{"formula": "In2Sb4Te9", "sg": "Cm", "xc": "r2SCAN+D3(BJ)", "cell volume per atom [Å³ per atom]": 32}